Calculated properties

Within DFT-PBEsol, the (110) surface of NpSb2 (Cmce) (4.3 Å film) is found to have a mean distance to the closest neighbouring atom of 2.963 Å, a height difference between the highest and lowest nuclei in the film of 2.755 Å and a min. internuclear distance of 2.906 Å.
The (11-20) face of Zn2Hg2CdSe5 (R3m) (6.3 Å film) was studied in hybrid DFT (HSE06), where its mean distance to the closest neighbouring atom equals 2.515 Å, its height difference between the highest and lowest nuclei in the film equals 4.745 Å and its min. internuclear distance equals 2.400 Å.